First-principles data

We ran GAM on Sc3ZnGa2 (P4/mmm) and found that its mean atomic volume is 19.0 Å³ per atom.
When Ga2AlSbTe3 (Cm) is calculated with PET-OMAD-S (machine-learned potential), the mean atomic volume is 30.3 Å³ per atom.
We ran r2SCAN+SOC on AuPdIn (C2/m) and found that its mean atomic volume is 17.5 Å³ per atom.
We ran MACE-MPA-0+D3(BJ) (machine-learned potential) on BiSb3P4Se4 (P1) and found that its mean atomic volume is 25.8 Å³ per atom.
When RbPBr6 (C2/m) (-1.5% biaxial strain in the (001) plane) is calculated with MS1, the mean atomic volume is 36.2 Å³ per atom.
We ran PBEsol on MoPt2-type WPt2 (+2% biaxial strain in the (001) plane) and found that its mean atomic volume is 15.4 Å³ per atom.
We ran MACE-MPA-0 (machine-learned potential) on Sr2TiPbO6 (Fm-3m) and found that its mean atomic volume is 13.9 Å³ per atom.
When Sr2BeN2 (I4/mmm) is calculated with LDA, the mean atomic volume is 16.3 Å³ per atom.
When Ga3PAs2 (P3m1) (+1% uniaxial strain along [0001]) is calculated with r2SCAN, the mean atomic volume is 22.0 Å³ per atom.
When Al2HfN (Immm) is calculated with PBEsol, the mean atomic volume is 14.1 Å³ per atom.
We ran LDA on Mg2Pb3S4Se (R3m) and found that its mean atomic volume is 28.4 Å³ per atom.
When MgGeAsP (I2_12_12_1) is calculated with PBEsol, the mean atomic volume is 23.2 Å³ per atom.
We ran mBEEF on HfNbIn (I4mm) and found that its mean atomic volume is 20.0 Å³ per atom.
When MgMo2O4 (Fd-3m) is calculated with r2SCAN+SOC, the mean atomic volume is 11.1 Å³ per atom.
When L12 PtNi3 (Pm-3m) is calculated with BEEF-vdW, the mean atomic volume is 12.4 Å³ per atom.
We ran r2SCAN on Zn2HfO4 (Cmmm) and found that its mean atomic volume is 11.9 Å³ per atom.